{"formula": "Mg2NiRh2Sn4", "sg": "#164", "xc": "DFT-r2SCAN", "atomic volume [Å3/atom]": 20.3}